Computed values

Calculations on RbBrF2 (P63/mmc) (-1% biaxial strain in the (0001) plane) with HISS yield a cell volume per atom of 27.1 Å3/atom. With DD-RSH-CAM, we obtain for HfSSe (Pnma, #62) a computed energy gap of 1.48 eV.